Computed values

## amorphous InGaZnO4 (cooled at 3 K/ps), O atom (bonded to 2 In and 2 Zn; 2.96 Å from the defect) at an O vacancy (charge +2; the missing O was bonded to 2 In, 1 Ga and 1 Zn; nearest metals In at 2.3 Å, Zn at 2.4 Å, In at 2.4 Å, Ga at 2.7 Å and Zn at 3.2 Å)
HSE06 on r2SCAN geometries results
remark: such values missed their lab check; a learned potential made the glass
quadrupole coupling C_Q of ¹⁷O: -2.80 MHz